Calculated properties

Compound	Symmetry	Case	Method	Result
indium gallium aluminum oxide (In2GaAlO6)	Cm, monoclinic	cadmium replacing indium (Cd_In) (4-fold site), 1 out of 6	HSEsol	theoretical maximum gap around the Fermi energy 2.486 eV; theoretical ε(lowest unoccupied) − ε(highest occupied) 0.479 eV; net spin magnetization integrated over the cell 1 μ_B; largest atomic spin magnetic moment 0.337 μ_B
Na<sub>2</sub>HCl	C2/m, monoclinic	(10-10) biaxial strain ε = +0.5% (a {211} plane of the underlying cubic structure)	PBEsol	theoretical maximum gap around the Fermi energy 3.781 eV; theoretical ε(lowest unoccupied) − ε(highest occupied) 3.781 eV